DFT results

Crystal & Case & Theory & Remark & Formation energy at the most stable site (charge +2) [eV] \\
\hline
V_O in low-density a-InGaZnO4 (5.24 g/cm³) & 168-atom sample no. 5, Fermi level at the conduction band minimum, against ½O2 & DD-PBE0 & a learned potential made the glass; not checked against measurements; corrected for the glass's own relaxation & 3.12 \\